When the protonolysis reaction MoOCl4(g) + CH3CH2OH(g) → MoO(CH3CH2O)Cl3(g) + HCl(g) is calculated with PW6B95-D3(BJ)//ωB97X-D3(BJ) (remark: the same calculation in ωB97M-V missed its lab check on activation energies), the activation enthalpy at 298 K (from separated reactants, singlet path) is 0.4 kJ/mol.